First-principles data

According to ωB97X-D3(BJ), gaseous Hf(OMe)4(py) (name: tetramethoxo(pyridine)hafnium) has a Hirshfeld charge of the hafnium atom of 0.78 e, a least positive Hirshfeld partial charge on a methoxide ligand of -0.26 e, a max. Hirshfeld charge per OMe ligand of -0.23 e and a summed Hirshfeld atomic charges of the pyridine ligand of 0.23 e.
At the ωB97X-D3(BJ) level, gaseous HfCl3(hmds) (name: (bis(trimethylsilyl)amido)trichlorohafnium) shows a Hirshfeld charge of the hafnium atom of 0.66 e, a lowest Hirshfeld partial charge on any Cl atom of -0.21 e, a highest q_Hirshfeld among the Cl atoms of -0.17 e and a net Hirshfeld charge on the bis(trimethylsilyl)amide (HMDS) ligand of -0.08 e.